Calculated properties

Formula  Space group  Functional  Remark  Result
monoclinic SrMo5O8  P21/c  r²SCAN  -  calculated energy gap 0.24 eV
spinel Dy2MgS4  -  r²SCAN  4f moments left out  net magnetization 0.00 μB per atom
orthorhombic Pr2Rh2Cu(011)  Cmce  GGA-PBEsol  -  work function Φ 3.12 eV
monoclinic Ag2VO2(PO4)  C2/m  HSE  -  calculated energy gap 3.21 eV